DFT results

crystal, system, method, remark, result
cluster of 3 Pd atoms on the bare TiC(100) surface, unreacted with the surface, r2SCAN+rVV10, this method missed its lab check, energy change on going from the flat-lying to the heaped or upright form 1.85 eV
"aqueous conversion of [Mn(C6H5O7)(H2O)3] (octahedral, quintet, ligand bound by 1 alcohol O and 2 carboxyl O, protonated at carboxyl O) to [Mn(C6H6O7)(OH)(H2O)2] (octahedral, quintet, ligand bound by 1 alcohol OH and 2 carboxyl O, protonated at carboxyl O and coordinated alcohol O)", "balanced by liquid water; ligand, in any protonation state: citrate", PBE0-D3(BJ)/SMD//B3LYP-D4 with no outer waters, not checked against measurements, standard Gibbs energy difference (products − reactants) at 25 °C 2.6 kJ/mol
amorphous In-Ga-Zn oxide (In:Ga:Zn = 10:1:1), "O atom (bonded to 3 In and 1 Ga; 3.46 Å from the defect) at an O vacancy (charge 0; the missing O was bonded to 2 Ga and 1 Zn; nearest metals Ga at 1.5 Å, Ga at 1.7 Å, Zn at 2.1 Å, Ga at 3.2 Å and In at 3.5 Å)", DFT-r2SCAN, such values missed their lab check; a learned potential made the glass; it may ionize in a larger cell, ¹⁷O quadrupole coupling C_Q (eQV_zz/h) 3.56 MHz; EFG tensor asymmetry 0.46
polar o-ZrO2 with 3.12% of the cations replaced by Zn and 1.56% of the O sites left vacant as compensation, "(001) film at 0% biaxial strain, one quasi-random Zr31ZnO63 cell, uniform polarization reversal with the polar and spacer layers swapping roles", r2SCAN+rVV10, not checked against measurements, activation barrier for ferroelectric switching 39.2 meV per formula unit; energy difference between the reversed and initial states at fixed dopant positions 18.3 meV per formula unit; half of the polarisation reversal 2P_s along the c-axis 49.9 μC cm⁻²
rutile-type TiO2 with 1 Gd and 1 Ta substituted on the Ti sublattice per 16-formula-unit cell, "lowest arrangement found, stress-free, space group Cm, the ideal rutile cell's axes a ≤ b", r2SCAN+rVV10, "not checked against measurements; the rutile cell can't hold a distortion that may lower it; functionals disagree on how polar it is; the cell is polar, so this may be a frozen ferroelectric's response; undoped rutile TiO2 comes out much too soft; includes local shifts around the defects", ionic polarization calculated from formal charges 9.7 μC cm⁻²
polar o-phase (Pca21) HfO2 (111) film with 6 layers of metal ions and vacuum on both sides, "polar axis c, with 1 × (OH⁻ added on the positive face and H⁺ added on the negative face), doped with 2 Al for Hf and 1 O vacancy per 45 Å² cell, dopants in the outermost cation layer at the polarization's negative face", LDA on r2SCAN+rVV10 geometries, not checked against measurements; includes a lasting rearrangement of the host; sensitive to the arrangement of H, ΔE_vac(doped) − ΔE_vac(undoped) with ΔE_vac taken as positive minus negative polar face -0.91 eV
perovskite BaZrO3 with 2 In for Zr and 1 O vacancy in 8 formula units, "lowest arrangement found, stress-free, space group Pmm2, pseudocubic axes a ≤ b ≤ c", DFT-PBEsol, not checked against measurements, lattice parameter along the a axis 4.170 angstrom; b 4.180 angstrom; cell length c 4.187 angstrom; V/Z 72.99 Å3; mean bridging-anion bond angle between neighbouring octahedra 170.3 deg
P vacancy (V_P) near the heterojunction of pseudomorphic In0.5Ga0.5As with InP(001), "2.3 Å into the InP from interface 1, at a site bonded to 4 In", DFT-HSE06, one site in one model, "net spin polarization N↑ − N↓ in charge state +2 1 μB; d_min(In–In) across the vacancy, q = +2 4.47 angstrom; Hirshfeld spin on the main spin-bearing atom, In, q = +2 0.25 μB"
SiO2 on Si0.75Ge0.25(001) strained to Si, O atom (bonded to 2 Si at 1.60 to 1.64 Å with an angle of 150°; 3.0 Å from the defect's centre; 4.2 Å into the amorphous SiO2 from the interface) at interstitial H (charge -1; 4.5 Å into the amorphous SiO2 from the interface) in a stack, PBEsol ΔSCF on HSE06 geometries, atoms' shifts narrowly missed their lab check; one small model of the interface; the alloy is an ordered stand-in, "ΔBE (O 1s, same atom, with defect minus without) -0.81 eV; initial-state component of the O 1s CLS vs. the same atom in the defect-free cell -0.72 eV; O 1s ΔBE, final-state part (with defect minus without, same atom) -0.09 eV"
amorphous Al2O3/amorphous InGa3Zn2O8 heterostructure, Ga atom (bonded to 4 O at 1.80 to 1.87 Å; 2.0 Å from the defect's centre; 5.2 Å into the amorphous InGa3Zn2O8 from the interface) at an O vacancy (charge +2; 6.5 Å into the amorphous InGa3Zn2O8 from the interface) in a stack, r2SCAN ΔSCF on HSE06 geometries, atoms' shifts narrowly missed their lab check; one small model of the interface; includes a wider rearrangement of the stack; atoms move off their sites, "ΔBE (Ga 2p, same atom, with defect minus without) 1.06 eV"
polar orthorhombic (Pca21) HfO2 with Er on 6.25% of the cation sites and compensating vacancies on 1.56% of the O sites, "(111) film at 0% biaxial strain, one quasi-random Hf30Er2O63 cell, uniform polarization reversal with the polar and spacer layers swapping roles", DFT-r2SCAN, not checked against measurements, activation barrier for ferroelectric switching 65.2 meV per formula unit; energy difference between the reversed and initial states at fixed dopant positions 14.7 meV per formula unit; half of the polarisation reversal 2P_s along the c-axis 47.4 μC cm⁻²
amorphous oxide with a metal composition of In:Ga:Zn = 3:1:1, "O atom (bonded to 2 In, 1 Ga and 1 Zn at 1.99 to 2.34 Å), defect-free, quenched sample 5", DFT-r2SCAN, such values missed their lab check; a learned potential made the glass, ¹⁷O quadrupole coupling C_Q (eQV_zz/h) -2.08 MHz; EFG tensor asymmetry 0.78
vapor-phase conversion of InHCl2 and SiH4 into InH2Cl and SiH3Cl by exchange of ligands, -, ωB97X-D3(BJ), -, "ΔS‡(298 K, 1 bar) relative to separated reactants on the singlet surface -140.0 J/(mol K); change in zero-point energy on going from the free reactants to the singlet transition state 5.5 kJ/mol"
"corner-site SiF-Si bond of a Si10 cluster model of H-terminated Si(111), oxidized in water by a H2O2 + NH3 mixture", "3 further explicit waters, etchant at 1 mol/L, its parts already together, multistep oxidation", r2SCAN-D4/SMD//B3LYP-D4, this method missed its lab check, maximum Gibbs energy rise from the reactants or any minimum to a later transition state at 25 °C 34.3 kJ/mol; log10 of the pseudo-first-order Eyring rate constant per bond in s⁻¹ at 25 °C and 1 mol/L preassociated etchant 6.8
polar o-HfO2 with 6.25% of the cations replaced by Lu and 1.56% of the O sites left vacant as compensation, "(001) film at -2% biaxial strain, one quasi-random Hf30Lu2O63 cell, uniform polarization reversal through the tetragonal structure", r2SCAN+rVV10, this method missed its lab check; real films switch at far lower fields, "homogeneous-switching coercive field from the path's steepest slope, forward 15.7 MV/cm; intrinsic Ec from the steepest slope of the path (backward) 13.2 MV/cm"
α-cristobalite SiO2(101) with 4.9 single silanols per nm², "reaction O-SiH2Me* + O3 → O-SiH2(OOOMe)* (oxidant's insertion; following O-H* + SiH3Me → O-SiH2Me* + H2; the grafted Si is bonded to one O of the surface), 1.63 nm² cell", transition-state theory on HSE06-D3(BJ)//r2SCAN+rVV10, not checked against measurements; a lower path may exist; one determinant describes ozone poorly, "log10 k (s⁻¹) for barrier crossing from the adsorbed state, 300 °C 2.5; log10 k (s⁻¹) for barrier crossing from the adsorbed state, 400 °C 3.8"